RbLi2YCl6 (R-3), at 2 GPa | SG4 | static ε_r: 6.6